Calculated properties

With DFT (PBEsol), we obtain for Li$_2$NbBiO$_6$ [R3, No. 146] ((0001)-plane biaxial strain: +2%, cell clamped out of plane) a mean distance to the nearest neighbour of 1.964 Å, a shortest distance from O to its first shell of neighbours of 1.848 Å and a longest distance from O to its first shell of neighbours of 2.332 Å.
Calculations on Na4Ag4Se2TeS [I4mm] (+1.6% uniaxial strain along [100], other dimensions held) with DFT-LDA yield a mean distance to the nearest neighbour of 2.775 Å, a shortest distance from Ag to its first shell of neighbours of 2.649 Å and a longest distance from Ag to its first shell of neighbours of 3.278 Å.
Calculations on NiAl$_3$ [R-3m, No. 166] ((0001)-plane biaxial strain: +1.5%, cell clamped out of plane) with DFT (PBEsol) yield a mean distance to the nearest neighbour of 2.552 Å, a shortest distance from Al to its first shell of neighbours of 2.453 Å and a longest distance from Al to its first shell of neighbours of 2.858 Å.
Calculations on FeNbSe4 [P-6m2] (+2.4% biaxial strain in the (0001) plane, other dimensions held) with rev-vdW-DF2 yield a mean distance to the nearest neighbour of 2.530 Å, a shortest distance from Fe to its first shell of neighbours of 2.448 Å and a longest distance from Fe to its first shell of neighbours of 2.448 Å.
With DFT (r2SCAN), we obtain for ordered AlW$_{0.5}$Mo$_{0.5}$ [C2/m, No. 12] ((001)-plane biaxial strain: +2%, cell clamped out of plane) a mean distance to the nearest neighbour of 2.721 Å, a shortest distance from W to its first shell of neighbours of 2.721 Å and a longest distance from W to its first shell of neighbours of 3.298 Å.
Calculations on a sheet of ZrSnSe$_4$ (under an in-plane biaxial strain of -1%) with DFT (PBEsol) yield a mean distance to the nearest neighbour of 2.677 Å, a height between the outermost atoms of 3.235 Å, a shortest distance from Se to its first shell of neighbours of 2.666 Å and a longest distance from Se to its first shell of neighbours of 2.766 Å.
With DFT (PBEsol), we obtain for a sheet of WS$_2$ a mean distance to the nearest neighbour of 2.399 Å, a height between the outermost atoms of 3.135 Å, a lattice constant a of 3.146 Å and a mean distance from the W site to its 6 nearest neighbours of 2.399 Å.
Calculations on PtCoOSe [R3m, No. 160] ((0001)-plane biaxial strain: +1.6%, cell clamped out of plane) with DFT (PBEsol) yield a mean distance to the nearest neighbour of 2.060 Å, a shortest distance from Pt to its first shell of neighbours of 1.985 Å and a longest distance from Pt to its first shell of neighbours of 1.985 Å.
With DFT (PBEsol), we obtain for BaSnO$_2$Se [P4/mmm, No. 123] (at the lattice parameters of BaSnO$_2$S) a mean distance to the nearest neighbour of 2.362 Å and a mean distance from the Se site to its 2 nearest neighbours of 2.484 Å.
With DFT (PBEsol), we obtain for In$_2$Al$_2$PSb$_3$ [P3m1, No. 156] (at the lattice parameters of In$_2$Ga$_2$PSb$_3$) a mean distance to the nearest neighbour of 2.594 Å and a mean distance from the Al site to its 4 nearest neighbours of 2.625 Å.
Calculations on PdSeS [P2$_1$/c, No. 14] (+0.75% shear deformation between [010] and [100]) with DFT (PBEsol) yield a mean distance to the nearest neighbour of 2.277 Å, a shortest distance from S to its first shell of neighbours of 2.114 Å and a longest distance from S to its first shell of neighbours of 2.340 Å.
Calculations on a sheet of CsF with DFT (r2SCAN) yield a mean distance to the nearest neighbour of 2.903 Å, a height between the outermost atoms of 3.101 Å, a lattice constant a of 4.167 Å and a mean distance from the Cs site to its 5 nearest neighbours of 2.943 Å.
With DFT (PBE), we obtain for ordered Sn$_{0.5}$Ge$_{0.5}$O$_2$ [Cmmm, No. 65] (uniaxially strained by +1.6% along [100], zero transverse strain) a mean distance to the nearest neighbour of 1.970 Å, a shortest distance from Sn to its first shell of neighbours of 2.066 Å and a longest distance from Sn to its first shell of neighbours of 2.111 Å.
With DFT (r2SCAN), we obtain for ordered Sn$_{0.25}$Si$_{0.75}$ [Cmcm, No. 63] (at the lattice parameters of GeSi$_3$) a mean distance to the nearest neighbour of 2.312 Å and a mean distance from the Sn site to its 4 nearest neighbours of 2.477 Å.
With DFT (PBE), we obtain for orthorhombic ordered Ba$_{0.5}$Sr$_{0.5}$HfO$_{3}$ [Pmm2] (+1% biaxial strain in the (100) plane) (remark: doubtful) a mean distance to the nearest neighbour of 2.260 Å, a shortest distance from Sr to its first shell of neighbours of 2.897 Å and a longest distance from Sr to its first shell of neighbours of 3.023 Å.
With DFT (r2SCAN), we obtain for Y3ScGa2N6 [Pmmm] (on the lattice of Y3ScIn2N6) a mean distance to the nearest neighbour of 2.373 Å and a mean distance from the Ga site to its 6 nearest neighbours of 2.386 Å.
Calculations on VSeClBr [Imm2] (on the lattice of VSClBr) with PBE+D3(BJ) yield a mean distance to the nearest neighbour of 2.360 Å and a mean distance from the Se site to its 2 nearest neighbours of 2.233 Å.
With DFT (PBE), we obtain for Sn$_3$S$_2$Se [P-3m1, No. 164] (+5.4% shear deformation between [0001] and [1-100]) a mean distance to the nearest neighbour of 2.868 Å, a shortest distance from S to its first shell of neighbours of 2.851 Å and a longest distance from S to its first shell of neighbours of 2.976 Å.
Calculations on Zn2GaAl3O8 [R-3m] (on the lattice of Zn2InAl3O8) with DFT (PBEsol) yield a mean distance to the nearest neighbour of 1.963 Å and a mean distance from the Ga site to its 6 nearest neighbours of 2.024 Å.
Calculations on SrIn$_2$Ag [P4/mmm, No. 123] (uniaxially strained by +3% along [100], zero transverse strain) with DFT (PBEsol) yield a mean distance to the nearest neighbour of 3.109 Å, a shortest distance from Sr to its first shell of neighbours of 3.472 Å and a longest distance from Sr to its first shell of neighbours of 3.958 Å.
With DFT (PBEsol), we obtain for MgSnO3 [Pca21] (on the lattice of CdSnO3) a mean distance to the nearest neighbour of 2.105 Å and a mean distance from the Mg site to its 5 nearest neighbours of 2.174 Å.
Calculations on Sn$_2$CGe [R3m, No. 160] ((0001)-plane biaxial strain: +2.25%, cell clamped out of plane) with DFT-LDA yield a mean distance to the nearest neighbour of 2.325 Å, a shortest distance from Ge to its first shell of neighbours of 2.546 Å and a longest distance from Ge to its first shell of neighbours of 2.641 Å.
With DFT (PBE), we obtain for HfSnO$_4$ [Cmmm, No. 65] (uniaxially strained by +1% along [001], zero transverse strain) a mean distance to the nearest neighbour of 2.100 Å, a shortest distance from Hf to its first shell of neighbours of 2.096 Å and a longest distance from Hf to its first shell of neighbours of 2.104 Å.
Calculations on Be2TaVC2 [P-6m2] (+1.5% biaxial strain in the (10-10) plane, other dimensions held) with DFT (PBEsol) yield a mean distance to the nearest neighbour of 1.973 Å, a shortest distance from V to its first shell of neighbours of 2.314 Å and a longest distance from V to its first shell of neighbours of 2.405 Å.